Formula & Symmetry & Theory & Permittivity at 633 nm (ε1) & Permittivity at 633 nm (ε2) \\
\hline
Mg4Ga3 & P63/m & r2SCAN & -38 & 21 \\
Ni2CuGa & Pmmn & r2SCAN & -6.0 & 15 \\
cubic Ti2Rh6H (titanium rhodium hydride) & Fm-3m, cubic & r2SCAN & -2.7 & 50 \\
orthorhombic Rh6Ga5 intermetallic & Immm, orthorhombic & r2SCAN & -0.38 & 16 \\
In & I4/mmm & r2SCAN & -41 & 15 \\
tetragonal TiTaSn intermetallic & I4/mmm, tetragonal & r2SCAN & 0.99 & 17 \\
tetragonal Tl3Pb4 intermetallic & I4/mmm, tetragonal & r2SCAN & -15 & 28 \\
monoclinic Ba2Mg3Pd2 intermetallic & C2/m, monoclinic & r2SCAN & -7.6 & 11 \\
tetragonal Cu12Al3Si (copper aluminum silicide) & P4/mmm, tetragonal & r2SCAN & -10 & 7.4 \\
tetragonal CoRh3Ga2 intermetallic & P4/mmm, tetragonal & r2SCAN & 7.2 & 22 \\
orthorhombic Hf2Rh5Au intermetallic & Pbam, orthorhombic & r2SCAN & 5.7 & 15 \\
Sr3Ag4In4 & Immm & r2SCAN & -13 & 7.3 \\
Hf15In4Al & P4/mmm & r2SCAN & -9.3 & 25 \\
rhombohedral BaMg2Ag2In2 intermetallic & R-3m, rhombohedral & r2SCAN & -2.1 & 10 \\
hexagonal LaPdZn3 intermetallic & P63/mmc, hexagonal & r2SCAN & -7.4 & 19 \\
monoclinic Cu2GeTe2 & C2/c, monoclinic & r2SCAN+rVV10 & 9.0 & 18 \\
Sr2MgPt3Ga4 & P-4m2 & r2SCAN & -11 & 15 \\
orthorhombic HfIn2 intermetallic & Cmcm, orthorhombic & r2SCAN & 5.2 & 23 \\
tetragonal SrAu2ZnAl intermetallic & I-4m2, tetragonal & r2SCAN & -12 & 18 \\
hexagonal Sc10PdAg3 intermetallic & P63/mmc, hexagonal & r2SCAN & -2.3 & 19 \\
cubic Cs4RbCa3Br12 (cesium rubidium calcium bromide) & Im-3m, cubic & r2SCAN+rVV10 & 2.7 & 0.01 \\
FeCo2SnN & P4/mmm & r2SCAN & 13 & 23 \\
Y2Au2Al & P4/mbm & r2SCAN & -9.8 & 12 \\
tetragonal MgMnRh2C (magnesium manganese rhodium carbide) & P4/mmm, tetragonal & r2SCAN & 6.7 & 20 \\